Compound	Symmetry	System	Theory	Remark	Result
hexagonal silicon pyrophosphate	P6<sub>3</sub>/m	niobium-for-silicon substitution	r²SCAN with HSE06 band edges	further charges may be stable	donor level (0/1+) above E<sub>v</sub> 4.11 eV; donor level (0/1+) below E<sub>c</sub> 4.08 eV
orthorhombic copper cadmium germanium selenide	Pmn2<sub>1</sub>	interstitial hydrogen atom	HSE06	-	transition level (1-/1+) above E<sub>v</sub> 0.82 eV; transition level (1-/1+) below E<sub>c</sub> 0.12 eV
pyrite platinum pernitride	-	missing nitrogen atom	DD-RSH-CAM	-	donor level (0/1+) above E<sub>v</sub> 0.54 eV; donor level (0/1+) below E<sub>c</sub> 1.52 eV; acceptor level (1-/0) above E<sub>v</sub> 1.11 eV; acceptor level (1-/0) below E<sub>c</sub> 0.95 eV
monoclinic As2 Se2 Te1	C2/m	tellurium on the arsenic site, Wyckoff 4i, at 0.12 0 0.43 in direct coordinates	DD-RSH-CAM	-	transition level (1-/1+) above E<sub>v</sub> 0.58 eV; transition level (1-/1+) below E<sub>c</sub> 0.33 eV
β-mercury sulfide	-	phosphorus-for-sulfur substitution	HSE06	further charges may be stable	double donor level (1+/2+) above E<sub>v</sub> 0.11 eV; double donor level (1+/2+) below E<sub>c</sub> 0.28 eV; transition level (1-/1+) above E<sub>v</sub> 0.32 eV; transition level (1-/1+) below E<sub>c</sub> 0.08 eV
orthorhombic aluminum molybdate	-	aluminum self-interstitial	r²SCAN with HSE06 band edges	-	double donor level (1+/2+) above E<sub>v</sub> 3.59 eV; double donor level (1+/2+) below E<sub>c</sub> 1.69 eV; donor level (0/1+) above E<sub>v</sub> 4.08 eV; donor level (0/1+) below E<sub>c</sub> 1.20 eV
chalcopyrite CuBSe<sub>2</sub>	-	arsenic-for-selenium substitution	HSE06	-	acceptor level (1-/0) above E<sub>v</sub> 0.61 eV; acceptor level (1-/0) below E<sub>c</sub> 1.79 eV
ZrO2	Pca21	Ni on Zr's site	r²SCAN with HSE06 band edges	further charges may be stable	transition level (0/2+) above E<sub>v</sub> 1.10 eV; transition level (0/2+) below E<sub>c</sub> 4.39 eV
anatase titanium dioxide	I4<sub>1</sub>/amd	bromine-for-oxygen substitution	r²SCAN with HSE06 band edges	further charges may be stable	donor level (0/1+) above E<sub>v</sub> 3.63 eV; donor level (0/1+) below E<sub>c</sub> 0.00 eV
PtS2	R-3m	S vacancy	DD-RSH-CAM	-	double donor level (1+/2+) above E<sub>v</sub> 0.00 eV; double donor level (1+/2+) below E<sub>c</sub> 2.14 eV; donor level (0/1+) above E<sub>v</sub> 0.56 eV; donor level (0/1+) below E<sub>c</sub> 1.59 eV; acceptor level (1-/0) above E<sub>v</sub> 1.32 eV; acceptor level (1-/0) below E<sub>c</sub> 0.82 eV
rhombohedral As4 Cd1 In4 Se1	R3m	missing selenium atom	DD-RSH-CAM	-	transition level (0/2+) above E<sub>v</sub> 0.29 eV; transition level (0/2+) below E<sub>c</sub> 0.24 eV
tetragonal In<sub>3</sub>AlSb<sub>4</sub> (indium aluminum antimonide)	I-42m	missing antimony atom	HSE06	further charges may be stable	transition level (1+/3+) above E<sub>v</sub> 0.01 eV; transition level (1+/3+) below E<sub>c</sub> 0.82 eV; transition level (1-/1+) above E<sub>v</sub> 0.63 eV; transition level (1-/1+) below E<sub>c</sub> 0.20 eV; transition level (3-/1-) above E<sub>v</sub> 0.82 eV; transition level (3-/1-) below E<sub>c</sub> 0.01 eV
orthorhombic Mo1 O6 Te1 Zn1	P2<sub>1</sub>2<sub>1</sub>2	missing molybdenum atom	HSE06	-	double donor level (1+/2+) above E<sub>v</sub> 1.33 eV; double donor level (1+/2+) below E<sub>c</sub> 2.80 eV; donor level (0/1+) above E<sub>v</sub> 1.44 eV; donor level (0/1+) below E<sub>c</sub> 2.69 eV; transition level (2-/0) above E<sub>v</sub> 1.66 eV; transition level (2-/0) below E<sub>c</sub> 2.47 eV
3R-molybdenum sulfide selenide	R3m	fluorine-for-sulfur substitution	HSE06	-	donor level (0/1+) above E<sub>v</sub> 0.66 eV; donor level (0/1+) below E<sub>c</sub> 0.70 eV; acceptor level (1-/0) above E<sub>v</sub> 1.35 eV; acceptor level (1-/0) below E<sub>c</sub> 0.02 eV
tetragonal Ag1 Cu2 P1 Se4	I-42m	interstitial hydrogen atom	HSE06	-	transition level (1-/1+) above E<sub>v</sub> 0.67 eV; transition level (1-/1+) below E<sub>c</sub> 0.58 eV
monoclinic lanthanum diselenide	P2<sub>1</sub>/c	fluorine-for-selenium substitution, atomic position 4e: 0.5, 0.68, 0.38	DD-RSH-CAM	-	transition level (1-/1+) above E<sub>v</sub> 0.19 eV; transition level (1-/1+) below E<sub>c</sub> 0.39 eV
monoclinic Cu2 Si1 Te3	Cc	copper self-interstitial	HSE06	further charges may be stable	transition level (1-/1+) above E<sub>v</sub> 0.79 eV; transition level (1-/1+) below E<sub>c</sub> 0.08 eV
trigonal Ge1 O8 Si3	P3<sub>2</sub>21	antimony-for-germanium substitution	r²SCAN with HSE06 band edges	-	donor level (0/1+) above E<sub>v</sub> 3.67 eV; donor level (0/1+) below E<sub>c</sub> 3.30 eV; acceptor level (1-/0) above E<sub>v</sub> 4.43 eV; acceptor level (1-/0) below E<sub>c</sub> 2.54 eV
monoclinic calcium metavanadate	C2/m	missing oxygen atom, Wyckoff 4i, at 0.09 0 0.73 in direct coordinates	r²SCAN with HSE06 band edges	further charges may be stable	donor level (0/1+) above E<sub>v</sub> 3.28 eV; donor level (0/1+) below E<sub>c</sub> 1.22 eV
CuAuIn2S4	Fmm2	interstitial S	HSE06	-	donor level (0/1+) above E<sub>v</sub> 0.49 eV; donor level (0/1+) below E<sub>c</sub> 1.27 eV
orthorhombic AgTaS<sub>3</sub> (silver tantalum sulfide)	Cmcm	missing tantalum atom	HSE06	further charges may be stable	transition level (1-/1+) above E<sub>v</sub> 0.06 eV; transition level (1-/1+) below E<sub>c</sub> 0.33 eV
monoclinic Na<sub>5</sub>Hf<sub>2</sub>F<sub>13</sub> (sodium hafnium fluoride)	C2/m	niobium-for-hafnium substitution	r²SCAN with HSE06 band edges	-	donor level (0/1+) above E<sub>v</sub> 5.50 eV; donor level (0/1+) below E<sub>c</sub> 3.52 eV; acceptor level (1-/0) below E<sub>c</sub> 1.90 eV
ferroelectric lithium tantalate	R3c	oxygen self-interstitial	r²SCAN with HSE06 band edges	-	transition level (3+/4+) above E<sub>v</sub> 0.35 eV
alpha-germanium telluride	-	interstitial oxygen atom	HSE06	further charges may be stable	transition level (2-/0) above E<sub>v</sub> 0.10 eV; transition level (2-/0) below E<sub>c</sub> 0.62 eV